Computed values

At the r2SCAN+rVV10 level, La4NSSe2 (space group #10) shows an elastic constant (C46) of 23.9 GPa. According to DFT (r2SCAN), Ga3Si2Y3 (space group #63) has a unscreened plasma energy of free electrons of 2.96 eV, a least unscreened plasma energy over polarisations of 2.86 eV, a lowest plasmon of 14.71 eV, a sunlight absorbed by an opaque piece of 47 %, a daylight through a 10 nm film of 23 % and a width of hyperbolic range of 0.00 eV. According to r2SCAN+rVV10, Cs2ThIBr5 (space group I4mm) has a nearest neighbours (Th–Br) of 2.83 Å, a nearest neighbours (Th–I) of 3.07 Å and a nearest neighbours (Cs–Br) of 3.96 Å. According to r2SCAN+rVV10, Cl6PuRbSr (space group #163) has a nearest neighbours (Pu–Cl) of 2.73 Å, a nearest neighbours (Sr–Cl) of 2.88 Å and a nearest neighbours (Rb–Cl) of 3.25 Å.